DFT results

(100)-oriented Lu3CO2 surface [C2/c, #15]; r2SCAN; surface energy per unit area: 1.5 J m⁻²
(210)-oriented Ag2CdSiS4 surface [Pna21, #33]; r2SCAN; surface energy per unit area: 0.3 J m⁻²
(101)-oriented Tc3Fe13 surface [Amm2, #38]; r2SCAN; surface energy per unit area: 2.7 J m⁻²
(321)-oriented TlGaTe2 surface [I4/mcm, #140]; r2SCAN; surface energy per unit area: 0.2 J m⁻²
(11-23)-oriented TlMn2Cl6 surface [P-31m, #162]; r2SCAN+U+rVV10 (remark: may be polar); surface energy per unit area: 0.3 J m⁻²
FeCo3Ge [R3m], (01-15) surface; r2SCAN; surface energy per unit area: 1.9 J m⁻²
ZnAlAsSe [Pmn21], (010) surface; r2SCAN; surface energy per unit area: 0.4 J m⁻²
(121)-oriented SrZnGa surface [Imm2, #44]; r2SCAN; surface energy per unit area: 0.8 J m⁻²
(10-12)-oriented Y2ZrN3 surface [P-3m1, #164]; r2SCAN; surface energy per unit area: 1.3 J m⁻²
(10-12)-oriented ZrTi2 surface [P6/mmm, #191]; r2SCAN; surface energy per unit area: 1.9 J m⁻²
(121)-oriented Y2Ge3 surface [Immm, #71]; r2SCAN; surface energy per unit area: 0.9 J m⁻²
(114)-oriented MgCdZn2O4 surface [I-42m, #121]; r2SCAN; surface energy per unit area: 1.4 J m⁻²
(11-20)-oriented Al2SeS surface [P3m1, #156]; r2SCAN+rVV10; surface energy per unit area: 0.3 J m⁻²
(11-20)-oriented BaY6Mg2O12 surface [P-6, #174]; r2SCAN (remark: perhaps lowered by a distortion); surface energy per unit area: 1.0 J m⁻²
(100)-oriented MnPd12Bi3 surface [Im-3m, #229]; r2SCAN; surface energy per unit area: 1.4 J m⁻²
(001)-oriented TmZnAsO surface [P4/nmm, #129]; r2SCAN; surface energy per unit area: 0.8 J m⁻²
(11-20)-oriented SrPdAu4 surface [P-6m2, #187]; r2SCAN; surface energy per unit area: 1.0 J m⁻²
(011)-oriented La5Bi4Se surface [Immm, #71]; r2SCAN; surface energy per unit area: 0.7 J m⁻²
(11-20)-oriented In2TeS surface [P3m1, #156]; r2SCAN+rVV10 (remark: perhaps lowered by a distortion); surface energy per unit area: 0.2 J m⁻²
(110)-oriented SiS surface [Pnma, #62]; r2SCAN; surface energy per unit area: 0.1 J m⁻²
(201)-oriented Ba8CuIn2 surface [C2/m, #12]; r2SCAN+rVV10; surface energy per unit area: 0.4 J m⁻²
(10-10)-oriented hexagonal HoInO3 surface; r2SCAN+rVV10; surface energy per unit area: 1.4 J m⁻²
(10-11)-oriented Sc2SbTe surface [P63/mmc, #194]; r2SCAN+rVV10; surface energy per unit area: 1.0 J m⁻²
SrCu2Si2 [I4/mmm], (101) surface; PBEsol; surface energy per unit area: 1.2 J m⁻²
(22-3)-oriented BeSnAsP surface [Cc, #9]; r2SCAN; surface energy per unit area: 0.9 J m⁻²
(110)-oriented CsCl-type CsAu surface; r2SCAN; surface energy per unit area: 0.2 J m⁻²
(103)-oriented ScCu2 surface [I4/mmm, #139]; r2SCAN; surface energy per unit area: 1.8 J m⁻²
(021)-oriented BaMg11Au surface [C2/m, #12]; r2SCAN; surface energy per unit area: 0.8 J m⁻²
(320)-oriented β-AgGaO2 surface; r2SCAN (remark: may be polar); surface energy per unit area: 1.0 J m⁻²
Ge2Te3 [P-3m1], (0001) surface; r2SCAN+rVV10; surface energy per unit area: 0.2 J m⁻²
Cu3TaTe3S [R3m], (21-31) surface; r2SCAN+rVV10; surface energy per unit area: 0.7 J m⁻²
SrLaMgNbO6 [Pc], (001) surface; r2SCAN; surface energy per unit area: 1.3 J m⁻²